[PBEsol on HSE06 geometries] monoclinic ZrO2, complex formed by a H interstitial and a H interstitial, charge +1, spin 1/2, about C1 symmetry, nucleus: Zr with 7 O at 2.13 to 2.25 Å and 1 H at 2.39 Å, with the most spin (remark: hardly checked against measurements for such a metal; this charge is never the stable one; the orbital term is left out, and may be large; the isotropic part lacks core polarization): ⁹¹Zr dipolar hyperfine term T (A∥ = a_iso + 2T) = -8.26 MHz